First-principles data

pristine TiN(100) compared to amorphous Si3N4 bearing NH2 (4.3 nm⁻²) and NH (4.3 nm⁻²), initial uptake of tricarbonyl(trimethylenemethane)ruthenium after the inhibitor butylamine (100 Pa; a full layer wherever it stays), precursor at 10 Pa / transition-state theory on r2SCAN+rVV10 (no better than guessing on published processes) (remark: this method missed its lab check on sticking probabilities; first steps on ideal surfaces, not a film's selectivity; one patch of a glass that a learned potential made; the slab has a lower form; this approach missed its lab check on selectivity; uptake on Si3N4 is rough; uptake on TiN(100) may be too low) / base-10 logarithm of the TiN(100)-to-Si3N4 uptake rate ratio at 250 °C: -28.1